formula & method & remark & energy difference ΔE with respect to the Pmma phase [meV/atom] \\
\hline
L10 VPt & RPA@PBEsol & doubtful: it includes the strain energy of another functional's geometry & 17.96 \\